At the DFT-PBEsol level, MnFe4Co4Ni in P4mm, tetragonal shows an atomic volume of 11 A^3/atom.
According to DFT-HSE06, B2 PdAl in Pm-3m has an atomic volume of 14 A^3/atom.